Computed values

LAK ΔSCF on r2SCAN geometries gives an O atom (neighbours In at 2.17 Å (which has 5 O), In at 2.18 Å (6 O), In at 2.18 Å (5 O), In at 2.29 Å (6 O)) in amorphous In-Ga-O with In:Ga = 2:1 (pristine, quenched model 7) (remark: not checked against measurements; a learned potential made the glass) a ΔBE(O 1s) relative to the O mean in the defect-free film of 0.24 eV.

r²SCAN gives an extra Ru atom in amorphous La2Hf2O7 (charge +1, mean over cells) (remark: not checked against measurements; a learned potential made the glass; a lower path may be missing) an activation barrier for moving 10 Å from the ground-state site of 2.23 eV.

HSE06 on r2SCAN geometries predicts that an O atom (bonded to 1 In and 2 Ga; 2.81 Å from the defect) at an O vacancy holding two H (charge +2; as one H on metal and a hydroxyl; the missing O was bonded to 2 Ga and 2 Zn; nearest metals Zn at 1.5 Å, Ga at 1.9 Å, Zn at 2.2 Å, Ga at 2.3 Å and Ga at 3.3 Å) in amorphous phase of In-Ga-Zn-O with 1:3:2 cation stoichiometry (remark: such values missed their lab check; a learned potential made the glass) has a ¹⁷O C_Q of 5.14 MHz.

r²SCAN gives Ti substituting for Al at the coincidence interface of Al3Sc(111) with Ti-terminated TiN(111) (most stable site, one solute atom per 0.87 nm², matched at 1:4 surface cells, rotated by 0°, TiN strained by -3.4% and -3.4%) (remark: an idealized interface, with no sites tried inside the TiN) a minimum Ti-Al distance from the solute of 2.83 Å, a minimum Ti-Sc distance from the solute of 2.83 Å, a Hirshfeld magnetic moment on the Ti solute atom of 1.31 μB and a Voronoi atomic volume of segregated Ti of 17.1 Å3.